DFT results

| crystal | space group | system | theory | remark | result |
|---|---|---|---|---|---|
| BaF<sub>6</sub>Ti | No. 67 | same cell size and shape as BaZrF<sub>6</sub> | HSE06+BSE | - | electron–hole binding energy of the lowest direct excitonic state 2.272 eV; lowest bright exciton energy 3.939 eV; refractive index at λ = 589 nm from the Bethe–Salpeter equation 1.719 |
| AsP<sub>3</sub> | No. 146 | - | AFQMC | - | cohesive energy per atom 3.246 eV atom⁻¹ |
| In<sub>4</sub>NP<sub>3</sub> | No. 160 | (0001) in-plane biaxial strain of +3% | r2SCAN | - | E<sub>strained</sub> − E<sub>unstrained</sub> 18.23 meV/atom; mean in-plane normal stress in the tension-positive convention 4.058 GPa |
| Mg<sub>5</sub>O<sub>6</sub>Zn | No. 123 | - | MVS | - | calculated minimum vertical band gap 4.894 eV |
| In5GaP4Sb2 | C222 | - | r2SCAN | - | effective mass of electrons 0.04 m₀ |
| ZrFe4Co | R3m | - | r2SCAN | - | net spin moment 1.90 μ_B/atom |
| Ba<sub>2</sub>N<sub>4</sub>SnZr | No. 82 | - | HLE17 | - | harmonic mean of the directional hole effective masses 1.169 m₀ |
| BaMgAl3 | I-4m2 | -1% uniaxial strain along [100] | PBEsol+D3(BJ) | - | cell volume per atom 23.4 Å3/atom |
| trigonal BaCaZn2In2 | P-3m1, trigonal | - | HSE06 | - | N(E) within ~0.2 eV of E<sub>F</sub> 0.325 states/eV per atom; G<sub>VRH</sub> 28.21 GPa; VRH-averaged elastic modulus E 67.78 GPa; elastic tensor component C<sub>11</sub> 91.70 GPa; elastic tensor component C<sub>12</sub> 21.74 GPa; elastic tensor component C<sub>13</sub> 14.89 GPa |
| Pt<sub>3</sub>SiY<sub>2</sub> | No. 166 | - | r2SCAN | - | c-axis resistivity–mean free path product 9.228 10⁻¹⁶ Ω m² |
| Pt<sub>2</sub>Y<sub>3</sub>Zn | No. 123 | - | MACE-MPA-0 (machine-learned potential) | - | cell volume per atom 21.8 Å3/atom |
| Cu<sub>2</sub>S<sub>3</sub>Sc<sub>2</sub>Te | No. 5 | - | HSE06 | - | effective mass of electrons 0.48 m₀ |
| V2RhC | R-3m | - | r2SCAN | - | ρ<sub>ab</sub> (phonon-limited, 300 K) 18.98 μΩ·cm; phonon resistivity ρ<sub>ph</sub> parallel to c at T = 300 K 74.75 μΩ·cm; electron-phonon mass enhancement parameter λ 0.660; electronic MFP λ<sub>e</sub> (T = 300 K) 3.458 nm |
| Ti3AuN | Pm-3m | +3% biaxial strain in the (001) plane | HISS | doubtful: the cells may be in different spin or electronic states, so their differences needn't come from the stated change | net spin moment 0.38 μ_B/atom |
| Lu<sub>2</sub>N | No. 166 | - | rVV10 | - | elastic tensor component C<sub>33</sub> 181.8 GPa; elastic tensor component C<sub>44</sub> 26.96 GPa; Poisson's ratio (Voigt–Reuss–Hill average) 0.292; polycrystalline longitudinal elastic wave velocity v<sub>l</sub> 3.818 km/s; aggregate shear-wave velocity V<sub>S</sub> 2.069 km/s; Debye temperature (elastic) 257.9 K |
| irarsite (AsIrS) | No. 198 | - | r2SCAN | - | cell volume per atom 16.4 Å3/atom |